Q: What does r2SCAN+DMFT at 600 K, paramagnetic give for MnScO₃ (space group P6₃cm, no. 185)?
A: The instantaneous local moment by DMFT is 3.916 μB, the lasting local moment by DMFT is 3.83 μB and the paramagnet's gap by DMFT is 1.9 eV.

Task: estimate the r2SCAN+DMFT at 600 K, paramagnetic result for perovskite CaRhO₃.
Answer: instantaneous local moment by DMFT 1.385 μB, lasting local moment by DMFT 0.49 μB and paramagnet's gap by DMFT 0.0 eV

Task: estimate the PBEsol+DMFT at 600 K with no 4f levels on tetravalent Ce result for CeCrN₂ (space group P2₁/c, no. 14).
Answer: instantaneous local moment by DMFT 2.808 μB and lasting local moment by DMFT 2.32 μB